Simulation summary

Formula, Symmetry, System, Method, Remark, Result
antimonselite (Sb2Se3), -, Mo at an interstitial site, DD-RSH-CAM, a lower state may be missing; a charge may not be stable; a further charge may be stable; this method missed its lab check, "maximum stable charge state, q_max 5 e; lower end of the stable charge-state range -4 e"
rutile O2Sn, P42/mnm, "substitutional Tc impurity at the Sn site, charge +2, spin 1/2, about D2h symmetry, nucleus: Sn with 6 O at 2.04 to 2.14 Å, 3.21 Å from the atom with the most spin, mean of 2 alike", HSE06 hybrid DFT, the isotropic part lacks core polarization, ¹¹⁹Sn isotropic hyperfine parameter -590 MHz; anisotropic ¹¹⁹Sn hyperfine coupling constant b (A∥ = a + 2b) -20.4 MHz
NiSi, Pnma, "vacancy-assisted Pt migration, starting from Pt on Si's site and a vacancy of Si, whose lowest pair has Pt moved to Ni's site, axes b < a < c", r2SCAN meta-GGA, -, "Q_Bader(Pt), lowest-energy state -1.50 e; local magnetic moment on Pt in the most stable configuration 0 Bohr magnetons; relaxation volume in the lowest-energy state -1.8 Å3; shortest Pt-Si distance in the lowest-energy state 2.35 angstrom; shortest Pt-Ni distance in the lowest-energy state 2.65 angstrom"
O vacancy with added 2 H near the interface of SiO2 on Si(001) (model 2), -, 0.2 Å into the amorphous SiO2 from interface 1, HSE06 hybrid DFT, one site in one model; not checked against measurements, "total binding energy with respect to 2 isolated H atoms (positive = stable), with the charge state held at +2 5.88 eV; total binding energy with respect to 2 isolated H atoms (positive = stable), with the charge state held at +1 6.00 eV; total binding energy with respect to 2 isolated H atoms (positive = stable), with the charge state held at 0 5.65 eV; binding energy of 2 H atoms with respect to free atoms, positive for bound, Fermi level at the Si valence-band edge 5.65 eV; binding energy relative to 2 atomic H (positive if bound), Fermi level at the center of the Si bandgap 5.65 eV; binding energy w.r.t. 2 gas-phase H atoms (positive when bound), Fermi level at the conduction band edge of Si 5.65 eV"
O interstitial near where Al2O3 meets the (0001) face of GaN, -, "3.2 Å into the GaN from interface 1, the Ga face, (0001), of GaN against Al2O3, bonded to 4 Ga at charge +2, bonded to 2 Ga + 1 N at charge 0", r2SCAN meta-GGA, one site in one model; a metastable level in HSE06; includes a wider rearrangement of the stack; the defect moves or rebonds away from this site; the same calculation in HSE06 missed its lab check, Fermi level position above the GaN VBM where the stable charge state changes between +2 and +1 0.79 eV; Fermi level position above the GaN VBM where the stable charge state changes between +1 and 0 0.59 eV
α-Al2O3(0001) bearing 15.3 bridging OH per nm² (hydroxylated), -, "reaction O-H* + Al(iBu)3 → O-Al(iBu)2* + isobutane (first ligand exchange), 1.37 nm² cell", r2SCAN+rVV10, charges from the smooth valence density, Bader charge on the reacting H atom in the transition state 0.54 e; Bader charge on the reacting Al atom in the transition state 2.35 e; Bader charge on the reacting C atom in the transition state -0.47 e
pristine GaSb(110) surface, -, "etch step (*Sb)2(*SbH)GaBr → the surface without it + GaBr(g) (GaBr leaving; once the site has reacted with 1 HBr), 1.58 nm² cell", r2SCAN+rVV10, not checked against measurements; it's only for a move to another site, ΔE_rxn (to adsorbed products) 1.09 eV
gas-phase reaction Ru(C2H5)Cp(CO)2 + SiF(OH)(OSiH3)2 → Ru(OSiF(OSiH3)2)Cp(CO)2 + C2H6, -, second reactant: a molecular model of a silanol beside a fluoride; surface modeled: silica, transition-state theory with Eckart tunneling on ωB97M-V//ωB97X-D3(BJ), not checked against measurements; one step's saddle wasn't found in DFT, log10(k∞/cm³ molecule⁻¹ s⁻¹) at 100 °C -32.6; log10(k∞/cm³ molecule⁻¹ s⁻¹) at 200 °C -29.4; log10(k∞/cm³ molecule⁻¹ s⁻¹) at 300 °C -27.3; log10(k∞/cm³ molecule⁻¹ s⁻¹) at 400 °C -25.7
Cu, Fm-3m, Fe replacing Cu at the peak of the γ-surface path for a 1/2[1-10] displacement on (110), r2SCAN meta-GGA, -, magnetic moment of the iron atom on the lattice site closest to the fault 2.94 Bohr magnetons; magnetic moment of Fe far from the fault 2.96 Bohr magnetons
the reactant complex of the gas-phase abstraction Ru(C6H6)(chd) + O → Ru(cyclo[CH2CHCHCHCHCH])(C6H6) + OH, -, "triplet; chd: 1,3-cyclohexadiene", PBE0-D3(BJ)//ωB97X-D3(BJ) (ωB97X-V for some structures), not checked against measurements, ΔH(298 K) relative to separated reactants -208.0 kJ/mol
SiTi, Pnma, "vacancy-assisted Ir migration, on Ti's site, paired with a vacancy of Ti, axes b < c < a", optB86b-vdW on r2SCAN geometries, the same calculation in r2SCAN missed its lab check, Q at fixed vacancy concentration 2.67 eV
"h-BN-like ZnO with 8.33% La and 4.17% compensating vacancies on the cation sublattice, constrained to be planar", -, "stress-free, one quasi-random Zn42La4O48 cell", r2SCAN+rVV10, not checked against measurements, unit-cell edge length a 3.442 angstrom; cell length c 4.579 angstrom
the reaction H2O* → OH* + H* on Ru(10-15) precovered with 1.8 (EtCp) per nm², -, 1.69 nm² cell, rev-vdW-DF2, not checked against measurements, reaction energy with each species adsorbed separately -0.90 eV
RuTi, Pm-3m, "vacancy-assisted Na migration, on Ru's site, paired with a vacancy of Ru", RPBE on r2SCAN geometries, not checked against measurements; an upper bound; activation energies built on it missed their lab check, "3D migration barrier 3.74 eV; E_saddle,max (solute hops) − E_min (solute–vacancy pair) 1.56 eV"
Fe atom inserted into amorphous InGaZnO4, -, Fermi level at mid-gap, r2SCAN meta-GGA, not checked against measurements; a learned potential made the glass, energetically favoured charge state 3 e
"Zr(NEtMe)4 adsorbed on fluorinated bixbyite In2O3(111), with 3.4 bridging F per nm²", -, "coverage 0.56 per nm², intact", r2SCAN+rVV10, a bond of the surface opens, "Q_Bader(adsorbate), net 0.28 e; VL shift upon adsorption -0.96 eV"